Simulation summary

* GaInN7Sc5 (Cm, No. 8): mBJ computed minimum direct band gap 2.053 eV
* Al3GaSb4 (P-4m2, No. 115): optB88-vdW computed minimum direct band gap 0.890 eV
* As4Cd3Li4Zn (P-43m, No. 215): HSE06 computed minimum direct band gap 0.775 eV
* W3MoS7Te, sheet, +2.4% biaxial strain in its plane: HSE06@PBE computed minimum direct band gap 1.879 eV
* AlGa2InO6 (R3, No. 146), same cell size and shape as ScInGa2O6: PBE computed minimum direct band gap 2.180 eV
* AlN2Sc (P3m1, No. 156), at p = 3 GPa: mBJ computed minimum direct band gap 4.186 eV
* CrMoO5S (Pm, No. 6), under biaxial strain of -0.5% in the (001) plane: HSEsol computed minimum direct band gap 2.212 eV
* AlInO3 (P63/mmc, No. 194): HSE06 computed minimum direct band gap 4.375 eV